[scalar-relativistic CCSD(T)] Ru + Cd system (two neutral atoms in free space), spin treatment: unrestricted, state: lowest found (remark: unlike r2SCAN's): net number of unpaired electrons at 1.2 Å = 2, net number of unpaired electrons at 1.6 Å = 0.00, net number of unpaired electrons at 2.2 Å = 2
[scalar-relativistic r²SCAN] Si + Nb system (two neutral atoms in free space), spin treatment: unrestricted, state: lowest found: net number of unpaired electrons at 0.5 Å = 1, net number of unpaired electrons at 0.6 Å = 1, net number of unpaired electrons at 0.7 Å = 1, net number of unpaired electrons at 0.8 Å = 1, net number of unpaired electrons at 0.9 Å = 1, net number of unpaired electrons at 1 Å = 1
[scalar-relativistic ωB97M-V] an isolated pair of neutral B and Ta atoms, lowest electronic state found, spin-unrestricted (remark: unlike r2SCAN's): net number of unpaired electrons at 1.4 Å = 0.00, net number of unpaired electrons at 1.8 Å = 2
[scalar-relativistic r²SCAN] an isolated pair of neutral K and Rh atoms, lowest electronic state found, spin-unrestricted: net number of unpaired electrons at 2 Å = 0.00, net number of unpaired electrons at 2.2 Å = 2
[scalar-relativistic r²SCAN] Se + Kr system (two neutral atoms in free space), spin treatment: unrestricted, state: lowest found: net number of unpaired electrons at 1.3 Å = 0.00, net number of unpaired electrons at 1.4 Å = 0.00, net number of unpaired electrons at 1.5 Å = 0.00, net number of unpaired electrons at 1.6 Å = 0.00, net number of unpaired electrons at 1.8 Å = 0.00, net number of unpaired electrons at 2 Å = 0.00
[scalar-relativistic ωB97M-V] Si + Cl system (two neutral atoms in free space), spin treatment: unrestricted, state: lowest found (remark: unlike r2SCAN's): net number of unpaired electrons at 0.5 Å = 1
[scalar-relativistic CCSD(T)] single gas-phase pair of neutral Zr atoms, spin treatment: unrestricted, state: lowest found (remark: unlike r2SCAN's): net number of unpaired electrons at 0.3 Å = 2, net number of unpaired electrons at 1.3 Å = 2, net number of unpaired electrons at 1.4 Å = 2, net number of unpaired electrons at 1.5 Å = 2, net number of unpaired electrons at 1.6 Å = 2, net number of unpaired electrons at 1.8 Å = 2
[scalar-relativistic r²SCAN] Nb + Cd system (two neutral atoms in free space), spin treatment: unrestricted, state: lowest found: net number of unpaired electrons at 0.7 Å = 3, net number of unpaired electrons at 0.8 Å = 5, net number of unpaired electrons at 0.9 Å = 3, net number of unpaired electrons at 1 Å = 3, net number of unpaired electrons at 1.1 Å = 3, net number of unpaired electrons at 1.2 Å = 3
[scalar-relativistic r²SCAN] an isolated pair of neutral F and Kr atoms, lowest electronic state found, spin-unrestricted: net number of unpaired electrons at 1 Å = 1, net number of unpaired electrons at 1.1 Å = 1, net number of unpaired electrons at 1.2 Å = 1, net number of unpaired electrons at 1.3 Å = 1, net number of unpaired electrons at 1.4 Å = 1, net number of unpaired electrons at 1.5 Å = 1
[scalar-relativistic r²SCAN] Mo + W system (two neutral atoms in free space), spin treatment: unrestricted, state: lowest found: net number of unpaired electrons at 0.35 Å = 0.00, net number of unpaired electrons at 0.4 Å = 2, net number of unpaired electrons at 0.45 Å = 2, net number of unpaired electrons at 0.5 Å = 2, net number of unpaired electrons at 0.6 Å = 2, net number of unpaired electrons at 0.7 Å = 2
[scalar-relativistic ωB97M-V] an isolated pair of neutral Sb and Ir atoms, lowest electronic state found, spin-unrestricted (remark: unlike r2SCAN's): net number of unpaired electrons at 0.6 Å = 2, net number of unpaired electrons at 2.2 Å = 2
[scalar-relativistic CCSD(T)] Al + La system (two neutral atoms in free space), spin treatment: unrestricted, state: lowest found (remark: unlike r2SCAN's): net number of unpaired electrons at 0.25 Å = 4, net number of unpaired electrons at 1.2 Å = 0.00, net number of unpaired electrons at 2.4 Å = 0.00
[scalar-relativistic r²SCAN] Br + Au system (two neutral atoms in free space), spin treatment: unrestricted, state: lowest found: net number of unpaired electrons at 1.1 Å = 0.00, net number of unpaired electrons at 1.2 Å = 0.00, net number of unpaired electrons at 1.3 Å = 0.00, net number of unpaired electrons at 1.4 Å = 0.00, net number of unpaired electrons at 1.5 Å = 0.00, net number of unpaired electrons at 1.6 Å = 0.00
[scalar-relativistic r²SCAN] an isolated pair of neutral Li and Mg atoms, lowest electronic state found, spin-unrestricted: net number of unpaired electrons at 0.25 Å = 3, net number of unpaired electrons at 0.3 Å = 3, net number of unpaired electrons at 0.35 Å = 3, net number of unpaired electrons at 0.4 Å = 1, net number of unpaired electrons at 0.45 Å = 1, net number of unpaired electrons at 0.5 Å = 1
[scalar-relativistic r²SCAN] free Sr⁰ atom, lowest-energy spin-unrestricted solution found: net number of unpaired spins = 0.00, highest occupied orbital energy = -3.58 eV
[scalar-relativistic r²SCAN] P + Zr system (two neutral atoms in free space), spin treatment: unrestricted, state: lowest found: net number of unpaired electrons at 0.2 Å = 1, net number of unpaired electrons at 0.25 Å = 1, net number of unpaired electrons at 0.3 Å = 1, net number of unpaired electrons at 0.35 Å = 1, net number of unpaired electrons at 0.4 Å = 1, net number of unpaired electrons at 0.45 Å = 1